DFT (r2SCAN) run on Zr4Rh2N [Fd-3m] finished: G = 66 GPa, E = 176 GPa